Simulation summary

Crystal	Space group	Case	experiment	Theory	Remark	Result
cubic InZnScY	F4̄3m, #216	Va_In× defect, 32-atom cell, μ_i = μ_i(pure element)	-	PET-OMat-S (machine-learned potential)	-	E_f 1.66 eV
tetragonal Ni₂HfSi₂	I4/mmm, #139	In_Si defect, substituted fraction x = 1/10	-	HSE06	doubtful: it includes the strain energy of another functional's geometry	substitution energy E_sub 2.58 eV
trigonal Cu₄Pd₇Ti	P3̄m1, #164	(101̄0) surface plane, 7.4-Å-thick slab	-	MACE-MPA-0 (machine-learned potential)	-	surface energy 1.40 J m⁻²
monoclinic Zn₂Ca₃As₄	C2/m, #12	(010) surface plane, 6.2-Å-thick slab	-	r2SCAN+SOC	doubtful: the gap is so narrow that the bands may be crossed or inverted	theoretical band gap 0.02 eV
monoclinic FeRb₂I₄	P2₁, #4	Te_I defect (site 1 of 4), substituted fraction x = 1/16	-	PBEsol	-	net μ_spin per cell 17 Bohr magnetons; largest local magnetic moment (spin contribution) 3.404 Bohr magnetons
tetragonal ZnPdTi₄	P4/mmm, #123	-	-	r2SCAN+D3(BJ)	-	near-Fermi-level density of states (DOS, window half-width ≈ 0.4 eV) 0.664 states/eV per atom
cubic Hf₂C	Fd3̄m, #227	(110) surface plane, 8.1-Å-thick slab	-	HSE06	-	near-Fermi-level density of states (DOS, window half-width ≈ 0.2 eV) 0.705 states/eV per atom
tetragonal MnGe₄Se₅	I4, #79	(110) surface plane, 12.3-Å-thick slab	-	HSE06	-	electron affinity 3.53 eV
orthorhombic MoTiV₂O₈	Immm, #71	(010) surface plane, 9.8-Å-thick slab	-	LDA	doubtful: it includes the strain energy of another functional's geometry	surface energy 1.10 J m⁻²
trigonal Ni₇Ti₅	P3̄m1, #164	(101̄0) surface plane, 12.4-Å-thick slab	-	HISS	-	near-Fermi-level density of states (DOS, window half-width ≈ 0.2 eV) 0.553 states/eV per atom
Fe2NiTe2	-	Ga substituting for Fe in a sheet, 1 in 8	-	HSE06	doubtful	electron work function 4.17 eV
monoclinic ordered Cd₀.₈₇₅Zn₀.₁₂₅Se	Cm, #8	Va_Se× defect (site 2 of 8), periodic cell with 32 atoms	-	rev-vdW-DF2	-	theoretical widest DOS gap near the Fermi level E_F 0.984 eV; theoretical gap between the highest occupied and lowest unoccupied levels 0.984 eV
monoclinic Zr₃ScY₂N₆	C2/m, #12	(010) surface plane, 14.7-Å-thick slab	-	r2SCAN+SOC	-	near-Fermi-level density of states (DOS, window half-width ≈ 0.2 eV) 0.383 states/eV per atom
trigonal WHfC	P31m, #157	W_Hf× defect, periodic cell with 27 atoms	-	r2SCAN	-	mean outward displacement of first-shell atoms from the defect site -0.063 angstrom; greatest distance moved by any host atom 0.119 angstrom
trigonal ordered LiTaSe₁.₅S₀.₅	P3m1, #156	Cl_Se defect (site 3 of 3), substituted fraction x = 1/12	-	r2SCAN+D3(BJ)	-	substitution energy E_sub 1.34 eV
zinc-blende HgSe	F-43m	Sn substituting for Se, 12.5% Sn	-	r2SCAN	-	a 6.229 angstrom; average nearest-neighbor distance at the 4-coordinate dopant site 2.710 angstrom; relative change in volume per atom 2.258 %
tetragonal Co₄FeSb₄	I4/m, #87	-	-	SevenNet-l3i5 (machine-learned potential)	-	E_form -0.13 eV/atom
CaAuZn3	I4mm	-	-	PET-OMat-S (machine-learned potential)	without LO-TO splitting	top zone-centre optical mode 191 1/cm
Sc3RhCu2	P-3m1	(10-10) surface, 7.8 Å film	-	PBEsol	-	electron work function 3.47 eV
CrB-type NiB	-	(001) surface plane, 8.9-Å-thick slab	-	SevenNet-l3i5 (machine-learned potential)	-	surface energy 1.98 J m⁻²
rhombohedral CuLi₄Cl₅	R3m, #160	Va_Cl× defect (site 4 of 5), 40-atom cell, μ_i = μ_i(pure element)	-	SCAN	doubtful: it includes the strain energy of another functional's geometry	E_f 5.08 eV
hexagonal Al₃Pd₂IrY₃	P6̄2m, #189	(101̄0) surface plane, 6.0-Å-thick slab	-	HISS	doubtful: it includes the strain energy of another functional's geometry	surface energy 1.32 J m⁻²
monoclinic ZrSe₃	P2₁/m, #11	Mg_Se defect (site 1 of 3), substituted fraction x = 1/24	-	rVV10	-	near-Fermi-level density of states (DOS, window half-width ≈ 0.4 eV) 0.132 states/eV per atom
rocksalt HgS	Fm3̄m, #225	-	HgS (cinnabar): refractive index 2.905 (at 589 nm, birefringent crystal)	mTASK	-	reflectance (589 nm) 29.28 %; refractive index at a wavelength of 589 nm 3.331; refractive index at a wavelength of 193 nm 1.090; extinction coefficient κ (λ = 193 nm) 1.516